Simulation summary

crystal & symmetry & system & method & result & experimental value \\
\hline
Cd2GeZnS4 & Amm2 & external pressure of 6 GPa & r²SCAN+D3(BJ) & electronic DOS in a window of about ±0.2 eV centered on the Fermi energy 0.092 states/eV per atom & - \\
TiO$_{2}$ & P6$_{2}$22 & +2% biaxial strain in the (10-10) plane, other dimensions held & GFN1-xTB (tight binding) & theoretical band gap E$_{g}$ 3.1 eV & unstrained TiO2 (phase not stated): band gap 3.0 eV (bulk) \\
TiCdO$_{2}$Cl$_{2}$ & Pmm2 & - & PBE+D3(BJ) & minimum optical phonon frequency ω$_{min}$ at the Γ point (imaginary modes negative) -130.7 cm^-1 & - \\
ScBN2 & Cm & - & rev-vdW-DF2 & mass density 2.706 g cm⁻³; mean distance to the closest neighbouring atom 1.643 Å; lattice constant a 13.98 Å; b 2.806 Å; unit cell dimension c 9.194 Å; lattice parameter β (conventional cell) 121.2 deg & - \\